{"compound": "Al5NbTi2", "space_group": "No. 139", "system": "(100) surface, 5.9-Å-thick slab", "method": "r²SCAN", "mean nearest-neighbour (NN) spacing [Å]": 2.750, "film thickness measured between the outermost atomic centers [Å]": 4.063, "minimum nearest-neighbour distance [Å]": 2.680}
{"compound": "Pt5W", "space_group": "No. 155", "system": "(10-10) surface, 6.9-Å-thick slab", "method": "PBEsol", "mean nearest-neighbour (NN) spacing [Å]": 2.590, "film thickness measured between the outermost atomic centers [Å]": 5.511, "minimum nearest-neighbour distance [Å]": 2.482}
{"compound": "NiCa2", "space_group": "No. 63", "system": "(100) surface, 8.3-Å-thick slab", "method": "r²SCAN", "mean nearest-neighbour (NN) spacing [Å]": 2.698, "film thickness measured between the outermost atomic centers [Å]": 7.149, "minimum nearest-neighbour distance [Å]": 2.145}
{"compound": "Ni3Co2", "space_group": "No. 139", "system": "(110) surface, 3.4-Å-thick slab", "method": "PBEsol", "mean nearest-neighbour (NN) spacing [Å]": 2.332, "film thickness measured between the outermost atomic centers [Å]": 1.630, "minimum nearest-neighbour distance [Å]": 2.305}